Formula  Symmetry  Case  Theory  Remark  Result
(100)-oriented Si0.5Ge0.5 in the 2×1 dimer reconstruction with one chemisorbed H at every dimer atom  -  Si atom (in Cl5Si2; bonded to 2 Cl and Si, and to Si of the surface) of the adsorbed product of the step Si-H* + Si2Cl6 → Si-Si(SiCl3)Cl2* + HCl (SiCl3 = trichlorosilyl), coverage 0.82 per nm²  r²SCAN ΔSCF on r²SCAN+rVV10 geometries  not checked against measurements; one random arrangement of the alloy; the product may have lower forms  Si 2p3/2 CLS vs. the Si site with 3 Cl and one Si as bonded neighbors in gas-phase Si2Cl6 -2.94 eV; Si 2p3/2 chemical shift in the initial-state approximation, referenced to silicon bonded to 3 Cl and one Si in the free Si2Cl6 molecule -1.05 eV; final-state contribution to the Si 2p3/2 core-level shift relative to Si bonded to 3 Cl and Si in gas-phase Si2Cl6 -1.89 eV
IrAl  Pm-3m, cubic  W_Al  optB86b-vdW on r²SCAN geometries  not checked against measurements; may not be converged with the cell's size  dissolution energy of W with elemental bulk W and Al as reference states 3.98 eV
amorphous ternary oxide containing indium and gallium in a mole ratio of 3 to 1  -  O atom (of those within 4 Å) whose 1s level changes most at an O vacancy (charge +2)  r²SCAN with a full core hole  such values missed their lab check; a learned potential made the glass; some sites aren't minima in HSE06; some sites include a lasting rearrangement of the glass  shift of the O K-edge absorption onset relative to the same atom without the defect, mean over the 6 sites bonded to 3 In -0.45 eV; chemical shift of the O K-edge NEXAFS onset from the same atom's defect-free value, mean across the 6 sites with 3 In and 1 Ga in the first coordination shell 0.01 eV; shift of the O K-edge absorption onset relative to the same atom without the defect, mean over the 8 sites bonded to 4 In -0.13 eV; first-moment (centroid) shift ΔE of the O K-edge absorption versus the same atom in the defect-free host, mean for 35 sites -0.10 eV; defect-induced shift of the O K-edge XAS centroid for the same atom (lowest of 35 sites) -0.66 eV; first-moment (centroid) shift ΔE of the O K-edge absorption versus the same atom in the defect-free host, highest of 35 sites 0.50 eV
h-BN  P63/mmc  O on N's site next to interstitial H, at the measured lattice, charge +1, Cs symmetry  RPBE  -  H-B bond distance at the defect in the 96-site cell with one k-point 1.297 Å; average O–B bond length (2 bonds of the defect O, 96-site supercell, single k-point) 1.466 Å
amorphous In-Ga-Zn oxide (In:Ga:Zn = 2:1:3)  -  O atom (bonded to 3 In and 1 Ga; 2.73 Å from the defect) at an O vacancy holding one H (charge +1; as H on metal; the missing O was bonded to 2 In, 1 Ga and 1 Zn; nearest metals Ga at 1.7 Å, In at 2.2 Å, In at 2.5 Å, Zn at 2.5 Å and Ga at 3.2 Å)  r²SCAN  not checked against measurements; a learned potential made the glass; without the cell's charged background, about 0.2 eV higher per unit of positive charge; with the core hole its sign may differ  initial-state O 1s core-level binding energy shift relative to the O average in the defect-free film 0.17 eV; defect-induced initial-state shift in the O 1s binding energy of the same atom 0.23 eV
Ni2Si  Pnma, orthorhombic  Zr diffusion via vacancies, on Ni's site, paired with a vacancy of Ni, axes b < a < c  optB86b-vdW on r²SCAN geometries  not checked against measurements; an upper bound; activation energies built on it missed their lab check  energy barrier for migration parallel to [100] 1.73 eV; upper limit of the migration energy within the (001) plane 1.87 eV; upper bound on the migration barrier for three-dimensional diffusion 2.03 eV; highest transition-state energy among the impurity hops, referenced to the ground-state impurity–vacancy complex 1.66 eV
amorphous In-Ga-Zn oxide (In:Ga:Zn = 1:4:1)  -  O atom (neighbours Ga at 1.84 Å (which has 4 O), Zn at 1.98 Å (4 O), Zn at 2.09 Å (4 O), Zn at 2.16 Å (4 O)), defect-free, quenched sample 8  r²SCAN ΔSCF  not checked against measurements; a learned potential made the glass  ΔBE(O 1s) relative to the O mean in the defect-free film 0.03 eV
amorphous ternary oxide containing indium and gallium in a mole ratio of 1 to 1  -  O atom (bonded to 1 In and 2 Ga; 3.16 Å from the defect) at an O vacancy holding one H (charge -1; as H on metal; the missing O was bonded to 3 In and 1 Ga; nearest metals In at 1.6 Å, Ga at 1.7 Å, In at 2.4 Å, In at 2.4 Å and Ga at 3.6 Å)  r²SCAN  such values missed their lab check; a learned potential made the glass; metals trap two of the electrons, and in HSE06 such forms are almost never as stable as charge +1  electric quadrupole coupling constant C_Q of the O-17 nucleus 5.88 MHz; EFG asymmetry parameter η 0.20